DFT results

At the r²SCAN level, an In atom (bonded to 5 O; to 6 O without the defect; 2.51 Å from the defect) at an O vacancy (charge +2; the missing O was bonded to 4 In and 1 Zn; nearest metals Zn at 2.3 Å, In at 2.4 Å, In at 2.4 Å, In at 2.5 Å and In at 2.8 Å) in a-In-Zn-O (cation ratio In:Zn = 2:1) (remark: not checked against measurements; a learned potential made the glass; includes a lasting rearrangement of the glass; without the cell's charged background, about 0.2 eV higher per unit of positive charge; with the core hole its sign may differ) shows a ΔE_B(In 1s, initial state) with respect to the pristine-film In average of 0.17 eV and a defect-induced initial-state shift in the In 1s binding energy of the same atom of 0.03 eV.
At the r²SCAN level, an O atom (bonded to 1 Ga and 3 Zn; 2.82 Å from the defect) at an O vacancy (charge 0; the missing O was bonded to 2 Ga and 1 Zn; nearest metals Ga at 1.5 Å, Ga at 1.5 Å, Zn at 2.1 Å, Zn at 3.0 Å and Zn at 3.4 Å) in a-Ga-Zn-O (cation ratio Ga:Zn = 1:5) (remark: such values missed their lab check; a learned potential made the glass) shows a NQCC C_Q for ¹⁷O of -3.15 MHz and an EFG asymmetry parameter η of 0.51.
According to r2SCAN+rVV10//rev-vdW-DF2, SiH4 on Si-terminated NbSi2(10-12) with 5.2 I atoms per nm² preadsorbed (1.53 nm² cell) (remark: a rough estimate, and no saddle) has a molecular penetration barrier of the covering layer, gas-phase reference of 0.23 eV.
According to r²SCAN, cleavage along a (100) plane doped with Ta at Ti sites in cubic TiN [No. 225] (2.79 Ta per nm² or 1 per 4 primitive cells of the plane, neutral cell, cut between atomic planes 2.12 Å apart, with Ti and N outermost on both sides) has a tensile stress across the cleavage plane when rigidly opened by 2.2 Å of 2.52 GPa.
According to HSE, a lithium–magnesium defect pair (Li(Ga)–Mg(Ga)) in wurtzite GaN (net spin 1 μB at charge -2 and 0 μB at charge -3) (remark: the pair isn't bound at some charges; such values missed their lab check) has a PL FWHM (0 K, hole capture, initial charge -3) of 0.40 eV.
According to ωB97M-V//ωB97X-D3(BJ), the gas-phase abstraction Co(EtCp)2 + H → Co(cyclo[C(CHCH3)CHCHCHCH])(EtCp) + H2 (remark: this method missed its lab check on transition metals' reaction enthalpies) has an enthalpy change of the reaction at 298 K of -69.2 kJ mol⁻¹, a free enthalpy of reaction Δ_rG at 100 °C and 1 bar of -80.8 kJ mol⁻¹, a free enthalpy of reaction Δ_rG at 200 °C and 1 bar of -83.5 kJ mol⁻¹, a free enthalpy of reaction Δ_rG at 300 °C and 1 bar of -86.1 kJ mol⁻¹ and a free enthalpy of reaction Δ_rG at 400 °C and 1 bar of -88.6 kJ mol⁻¹.
According to r2SCAN on r2SCAN+rVV10 geometries, the reaction W-O + H2S → W-SH + H-O of one molecule with one W-O bond in amorphous WO3 (at the bond with the lowest transition state found) (remark: barely checked against measurements; a learned potential made the glass; its cells are open ones, with large voids; probably about 0.2 eV too low, to judge by coupled cluster on molecules; the search is unsure in glasses with a metal; the attacked bond doesn't fully break; includes the molecule's move from another atom, where it may react more easily) has a reaction barrier measured from the molecule's most stable state beside the bond of 0.54 eV.
According to r2SCAN+rVV10, the reaction SiCl4 → SiCl3* + Cl* (dissociative adsorption) on W(110) clean surface (1.13 nm² cell) (remark: this method missed its lab check on barriers; no saddle was found) has a reaction barrier referenced to the starting point of the path of 0.00 eV.
At the PBE0-D3(BJ)//ωB97X-D3(BJ) level, the gas-phase protolysis MoH2Cp2 + (CH3)2NNH2 → MoH(CH3N(CH3)NH)Cp2 + H2 (remark: the same calculation in ωB97M-V missed its lab check on activation energies) shows an enthalpic barrier at 298 K from infinitely separated reactants along the singlet reaction path of 250.1 kJ mol⁻¹.
At the HISS level, oxygen vacancy in amorphous Sn–Zn–O (Sn:Zn = 2:1) (mean over sites) (remark: a learned potential made the glass; not checked against measurements; some of its traps are shallow in r2SCAN, and may ionise in a larger cell) shows a (0/2+) transition level below the conduction band of -0.15 eV, a CTL (+2/0) depth from the CBM, including any downhill hop at each charge of -0.31 eV and a +2/0 transition level below the conduction band, with both charges kept at one site of 0.14 eV.
At the r2SCAN+rVV10 level, an individual Mo adatom on Al(111) at +1.5% (tensile) in-plane biaxial strain (remark: functionals disagree on its spin) shows a nearest-neighbor Al distance at the lowest-energy site of 2.49 Å, a vertical distance above the outermost atom of the clean surface, at the minimum-energy site of 1.74 Å, a QTAIM (Bader) charge at the minimum-energy site of -1.36 e and a magnitude of the adatom's Hirshfeld magnetic moment (spin only) at the lowest-energy site of 2.65 μB.
At the r2SCAN on HSE06 geometries level, a carbon–titanium defect pair (C(O)–Ti(In)) in bixbyite In2O3 [No. 206] (charge +2, spin 1/2, on the In site with 6 O at a mean 2.19 Å, about C1 symmetry, nucleus: In with 5 O at 2.16 to 2.20 Å and 1 C at 2.40 Å, 2.4 Å from the atom with the most spin) (remark: the isotropic part lacks core polarization) shows an indium-115 isotropic HFC constant of 364 MHz and a ¹¹⁵In dipolar hyperfine coupling T (A∥ = A_iso + 2T) of 24.1 MHz.